Calculated properties

Calculations on SiMe3(NHSiMe3) adsorbed on bare Co(0001) (coverage 0.68 per nm², intact) with r2SCAN+rVV10 (remark: at best metastable, as a reacted form is lower in r2SCAN+rVV10) yield a shortest bond from adsorbate H to surface Co of 2.01 Å, a maximum change in C–H bond length upon adsorption of 0.021 Å and a maximum change in Si–C bond length upon adsorption of 0.014 Å.
With rev-vdW-DF2, we obtain for atomic H adsorbed on Si-terminated CoSi2(111) precovered with 2.0 Co(Cp) per nm² (1.49 nm² cell) a shortest H–Co bond length between adsorbate and surface of 1.60 Å and a shortest H–Si bond length between adsorbate and surface of 1.76 Å.